| Compound | Space group | System | Functional | Result |
|---|---|---|---|---|
| Ti₂Ir₄Ni₂B | No. 139 | - | DFT-PBEsol | lowest ω_opt(Γ) (< 0 if imaginary) 75.97 cm⁻¹ |
| RbMg₄PAs₂ | No. 123 | on the lattice of CsMg4PAs2 | MACE-MPA-0 (machine-learned potential) | incompressibility 15 GPa |
| CsKAu₂Cl₈ | No. 5 | +3% shear strain between [010] and [001] | mBJ | calculated band-gap energy 2.73 eV |
| Lu₂RuIr | No. 225 | - | MACE-MPA-0 (machine-learned potential) | incompressibility 137 GPa |
| Mn₃Co₄Pb | No. 123 | - | DFT-PBEsol | formation energy per atom 0.19 eV/atom |
| MnPd₄CuGa₂ | No. 123 | - | v2-sregTM | N(E) within ~0.4 eV of EF 0.391 states/eV per atom; max. atomic spin moment ms 3.813 μ_B |
| titanium trisulphide | No. 11 | +5.4% shear strain between [100] and [010] | rev-vdW-DF2 | strain energy 5.265 meV per atom; τ_shear 1.747 GPa |
| 1T-zirconium(IV) telluride | No. 164 | +3.6% shear strain between [11-20] and [1-100] | r²SCAN+rVV10 | N(E) within ~0.2 eV of EF 0.231 states/eV per atom; Fermi-surface average of vF 4.061 10⁵ m/s |